| crystal | symmetry | case | functional | remark | substitution energy [eV] |
|---|---|---|---|---|---|
| orthorhombic CaTiO$_{3}$ | - | scandium substitutional on calcium, 1 of 8 replaced | HSE | - | 0.11 |
| CaCu2GeS4 | I-42m | Se substituting for S, 1 in 16 | r²SCAN | - | 0.30 |
| FrRbSb3 | Fmmm | Sn substituting for Sb (site 1 of 2), 1 in 18 | r²SCAN | - | 0.51 |
| La2Pt4InSi3 | C222 | Ge substituting for Si (4-fold site), 1 in 9 | r²SCAN | - | -0.04 |
| chalcopyrite AgGaSe2 | I-42d | In substituting for Ga, 1 in 8 | LDA | doubtful: it includes the strain energy of another functional's geometry | 0.23 |
| monoclinic ordered In$_{0.125}$Ga$_{0.875}$N | Pm | magnesium substitutional on gallium (site 2 of 7), 1 of 14 replaced | r²SCAN+rVV10 | - | 1.15 |
| trigonal ordered Ga$_{0.5}$Al$_{0.5}$Te$_{0.375}$Se$_{0.625}$ | P3m1 | antimony substitutional on selenium (site 2 of 5), 1 of 20 replaced | MS0 | doubtful: it includes the strain energy of another functional's geometry | 2.51 |
| rhombohedral Pb$_{3}$SnTe$_{4}$ | R$\bar{3}$m | antimony substitutional on tellurium (next to 3 Pb and 3 Sn), 1 of 16 replaced | HSE | doubtful: it includes the strain energy of another functional's geometry | 1.30 |
| rhombohedral In$_{4}$Al$_{3}$P$_{6}$As | R3m | germanium substitutional on indium (site 1 of 4), 1 of 12 replaced | SevenNet-l3i5 (machine-learned potential) | - | 0.42 |
| Ba2CuZn3Sn4 | C222 | Al substituting for Sn (site 1 of 3), 1 in 12 | GGA-PBEsol | doubtful | 0.38 |
| TiNb2C2 | C2/c | Zr substituting for Ti, 1 in 6 | r²SCAN+SOC | - | 0.26 |
| NaCl-type ScS | - | magnesium substitutional on scandium, 1 of 16 replaced | GGA-PBEsol | - | 1.25 |
| trigonal HfZr$_{2}$S$_{4}$Se$_{2}$ | P3m1 | lutetium substitutional on hafnium, 1 of 4 replaced | r²SCAN+D3(BJ)-ATM | doubtful | 0.24 |
| paramelaconite (Cu$_{4}$O$_{3}$) | - | phosphorus substitutional on oxygen (site 1 of 2), 1 of 12 replaced | HSE | doubtful: it includes the strain energy of another functional's geometry | 5.12 |
| HgSbP | P3m1 | Bi substituting for Sb, 1 in 9 | r²SCAN | - | 0.04 |
| chalcopyrite MgGeAs$_{2}$ | - | copper substitutional on magnesium, 1 of 8 replaced | MACE-MPA-0 (machine-learned potential) | - | 1.21 |
| cubic BeZn$_{3}$Te$_{4}$ | P$\bar{4}$3m | selenium substitutional on tellurium, 1 of 16 replaced | SCAN+rVV10 | doubtful: it includes the strain energy of another functional's geometry | -0.55 |
| NiAs-type MgTe | - | bismuth substitutional on magnesium, 1 of 24 replaced | PET-MAD-S 1.6 (machine-learned potential) | - | 2.24 |
| monoclinic Ga$_{3}$Al$_{3}$N$_{5}$P | Cm | oxygen substitutional on nitrogen (site 1 of 5), 1 of 15 replaced | LDA | doubtful: it includes the strain energy of another functional's geometry | -0.79 |
| monoclinic Sn$_{4}$Ge$_{2}$S$_{3}$Te$_{3}$ | Pm | bismuth substitutional on tellurium (next to 6 Sn), 1 of 6 replaced | GGA-PBEsol | - | 0.95 |
| cubic perovskite BaMoO$_{3}$ | - | scandium substitutional on molybdenum, 1 of 8 replaced | r²SCAN | doubtful | -4.86 |
| trigonal ordered SnS$_{1.5}$Te$_{0.5}$ | P3m1 | aluminum substitutional on tin (next to 3 S and 3 Te), 1 of 8 replaced | PET-OMat-S (machine-learned potential) | doubtful: it includes the strain energy of another functional's geometry | -1.48 |
| triclinic V$_{9}$Se$_{8}$ | P1 | chlorine substitutional on selenium (site 2 of 8), 1 of 16 replaced | r²SCAN+SOC | doubtful: it includes the strain energy of another functional's geometry | 0.74 |
| monoclinic Ca$_{5}$In$_{2}$ | C2/c | mercury substitutional on indium, 1 of 8 replaced | vdW-DF3-opt1 | doubtful: it includes the strain energy of another functional's geometry | 0.09 |